First-principles data

Formula, Space group, Case, Theory, Remark, Result
Au2CuAgIn4Te8, Amm2, +1% biaxial strain in the (001) plane, N12, -, "energy relative to the unstrained cell 0.830 meV/atom; mean in-plane stress, positive in tension 0.457 GPa"
orthorhombic LaPdSi2 (lanthanum palladium silicide), Cmcm, +2.25% biaxial strain in the (001) plane, HISS+SOC, -, "energy relative to the unstrained cell 11.08 meV/atom; mean in-plane stress, positive in tension 3.933 GPa"
monoclinic HgMg2Zn2SeTe4, Cm, "+2% biaxial strain in the (010) plane, other dimensions held", PET-OMAD-S (machine-learned potential), -, "energy relative to the unstrained cell 7.117 meV/atom; mean in-plane stress, positive in tension 1.815 GPa"
hexagonal ScAuAl intermetallic, P-62c, "+1.6% biaxial strain in the (10-10) plane, other dimensions held", SG4, "doubtful: the k-mesh, or the interpolation on it, may be too coarse", energy relative to the unstrained cell 6.907 meV/atom
rhombohedral Sb4Te3, R-3m, +5.4% shear strain between [11-20] and [0001], r²SCAN, -, energy relative to the unstrained cell 6.216 meV/atom; shear stress 1.081 GPa
In5PAs4, Imm2, +2.25% biaxial strain in the (100) plane, GFN1-xTB (tight binding), -, "energy relative to the unstrained cell 7.116 meV/atom; mean in-plane stress, positive in tension 1.854 GPa"
hexagonal Au9InSn2 intermetallic, P-6m2, +3% biaxial strain in the (0001) plane, r²SCAN, doubtful, energy relative to the unstrained cell 4.278 meV/atom
hexagonal LaYNi4Ga2 intermetallic, P-6m2, "+3.6% biaxial strain in the (0001) plane, other dimensions held", SevenNet-0 (machine-learned potential), -, "energy relative to the unstrained cell 26.30 meV/atom; mean in-plane stress, positive in tension 6.340 GPa"
trigonal Mo2STe3, P3m1, +1% biaxial strain in the (0001) plane, DFT-LDA, -, "energy relative to the unstrained cell 2.674 meV/atom; mean in-plane stress, positive in tension 1.851 GPa"
wolframite-type NiMoO4, P2/c, "-3% biaxial strain in the (001) plane, other dimensions held", SevenNet-l3i5 (machine-learned potential), -, "energy relative to the unstrained cell 17.36 meV/atom; mean in-plane stress, positive in tension -9.118 GPa"
paraguanajuatite (Bi2Se3), -, -1.5% uniaxial strain along [1-100], GFN1-xTB (tight binding), -, "energy relative to the unstrained cell 0.923 meV/atom; uniaxial stress, positive in tension -0.763 GPa"
cubic Fe3Ge (iron germanide), Fm-3m, +1% uniaxial strain along [111], MACE-MPA-0 (machine-learned potential), -, "energy relative to the unstrained cell 1.053 meV/atom; uniaxial stress, positive in tension 2.787 GPa"
orthorhombic Ba3Sn5 intermetallic, Cmcm, +1% biaxial strain in the (001) plane, GGA-PBEsol, -, "energy relative to the unstrained cell 1.316 meV/atom; mean in-plane stress, positive in tension 0.730 GPa"
Ge2STe, R3m, -1.5% biaxial strain in the (0001) plane, optB86b-vdW, -, "energy relative to the unstrained cell 3.451 meV/atom; mean in-plane stress, positive in tension -1.544 GPa"
tetragonal Fe5Co3PtNi intermetallic, P4mm, -1% uniaxial strain along [110], MACE-MPA-0 (machine-learned potential), doubtful: it relaxed to a cell whose proportions differ from the given one's by over 8%, "energy relative to the unstrained cell 0.390 meV/atom; uniaxial stress, positive in tension -1.012 GPa"
tetragonal Nb4VRh5 intermetallic, P4/mmm, -0.75% biaxial strain in the (001) plane, PET-OMat-S (machine-learned potential), -, "energy relative to the unstrained cell 1.485 meV/atom; mean in-plane stress, positive in tension -2.076 GPa"